{"compound": "orthorhombic Ba2TiSnO6", "space_group": "Pmm2, No. 25", "system": "under uniaxial strain of -1.6% in the [001] direction", "method": "PBE", "remark": "doubtful", "hole conductivity effective mass (directional harmonic mean) [m₀]": 1.135}
{"compound": "monoclinic Pb2MoO5", "space_group": "C2/m, No. 12", "system": "under uniaxial strain of +2% in the [010] direction", "method": "LAK", "hole conductivity effective mass (directional harmonic mean) [m₀]": 2.238}